DFT results

GeS2-II
functional: r2SCAN+rVV10
magnetic moment: 0.00 μB/atom

rhombohedral Bi2MgTe4 (bismuth magnesium telluride) in R-3m
functional: vdW-DF-cx
magnetic moment: 0.00 μB/atom

Ba24ZrSn7O40 in I-4m2
functional: HSE06
magnetic moment: 0.00 μB/atom

tetragonal intermetallic TiZnAl2 in P4/mmm
functional: r²SCAN
magnetic moment: 0.00 μB/atom

TiNb2Mo in F-43m
functional: r²SCAN
magnetic moment: 0.00 μB/atom

monoclinic BiSc3S6 (bismuth scandium sulfide) in P21/m
functional: r²SCAN
magnetic moment: 0.00 μB/atom

tetragonal intermetallic CaMgAu5 in I-4m2
functional: r²SCAN
magnetic moment: 0.00 μB/atom

triclinic Bi11In20OsSe48 (bismuth indium osmium selenide) in P1
functional: r2SCAN+rVV10
remark: the magnetic order is undecided
magnetic moment: 0.00 μB/atom

CrSiF6 in P-1
functional: r2SCAN+U
remark: the magnetic order is undecided
magnetic moment: 0.50 μB/atom

tetragonal intermetallic Mn3Co4Ga in I4/mmm
functional: r²SCAN
magnetic moment: 1.80 μB/atom

orthorhombic AlZr6N4 (aluminum zirconium nitride) in Cmcm
functional: r²SCAN
magnetic moment: 0.00 μB/atom

Bi24InGa7O48 in Cm
functional: r2SCANh
magnetic moment: 0.00 μB/atom